First-principles data

La3Nb2P2N4 (space group I4/mmm) was studied in r2SCAN meta-GGA, where its Vzz(Nb) equals 18.5 ×10²¹ V/m², its ηQ(Nb) equals 0.00, its magnitude of CQ(Nb) equals 143 MHz, its highest Nb NQR frequency equals 23.8 MHz, its Vzz(P) equals -0.53 ×10²¹ V/m² and its ηQ(P) equals 0.00.
Hf2Ti3Sn (space group #69) was studied in r2SCAN meta-GGA, where its average Bader volume of Hf equals 19.9 Å³, its average Bader volume of Ti equals 16.4 Å³ and its average Bader volume of Sn equals 28.4 Å³.